First-principles data

DFT (r2SCAN) gives YPd₂Sn [P6₃/mmc, No. 194] a shear modulus G of 46.2 GPa, an E-modulus of 122 GPa, a Poisson's ratio σ of 0.32, a density of 8.67 g cm⁻³, a bulk modulus of 114 GPa and an elastic anisotropy (universal index) of 0.09.
DFT (r2SCAN) predicts that Ba2CuOsO6 [I4/mmm] has a shear modulus G of 50.8 GPa, an E-modulus of 134 GPa, a Poisson's ratio σ of 0.32, a density of 7.78 g cm⁻³, a bulk modulus of 118 GPa and an elastic anisotropy (universal index) of 1.1.
r²SCAN+U gives Cu₃GaV₄O₁₄ [P1, No. 1] a shear modulus G of 31.4 GPa, an E-modulus of 81.1 GPa, a Poisson's ratio σ of 0.29, a density of 3.98 g cm⁻³, a bulk modulus of 51.2 GPa and an elastic anisotropy (universal index) of 1.9.
r²SCAN+rVV10 gives Ba₈As₄OF₂ [I4/mmm, No. 139] a shear modulus G of 12.2 GPa, an E-modulus of 33.6 GPa, a Poisson's ratio σ of 0.37, a density of 5.20 g cm⁻³, a bulk modulus of 44.5 GPa and an elastic anisotropy (universal index) of 7.9.
DFT (r2SCAN) predicts that GdTa₇O₁₉ [P6̄c2, No. 188] has a shear modulus G of 53.1 GPa, an E-modulus of 147 GPa, a Poisson's ratio σ of 0.38, a density of 8.60 g cm⁻³, a bulk modulus of 202 GPa and an elastic anisotropy (universal index) of 4.4.
DFT (r2SCAN) gives YIn(PO₄)₂ [I4̄m2, No. 119] a shear modulus G of 65.1 GPa, an E-modulus of 171 GPa, a Poisson's ratio σ of 0.31, a density of 4.73 g cm⁻³, a bulk modulus of 144 GPa and an elastic anisotropy (universal index) of 2.5.
DFT (r2SCAN) predicts that dhcp Sm [P63/mmc] has a shear modulus G of 20.3 GPa, an E-modulus of 51.4 GPa, a Poisson's ratio σ of 0.26, a density of 7.38 g cm⁻³, a bulk modulus of 36.0 GPa and an elastic anisotropy (universal index) of 0.14. Measurements on Sm (R-3m) find a bulk modulus of 36 GPa (298 K). Measurements on Sm (rhombohedral, R-3m) find a Young's modulus of 50 GPa and a Poisson's ratio of 0.274 (300 K). Measurements on Sm (α, R-3m) find a shear modulus of 19.5 GPa (298 K). Measurements on Sm (α, rhombohedral, R-3m) find a density of 7.52 g/cm³.
DFT (r2SCAN) gives LaTiGe₃ [P6₃/mmc, No. 194] a shear modulus G of 67.1 GPa, an E-modulus of 163 GPa, a Poisson's ratio σ of 0.22, a density of 6.58 g cm⁻³, a bulk modulus of 96.1 GPa and an elastic anisotropy (universal index) of 0.05.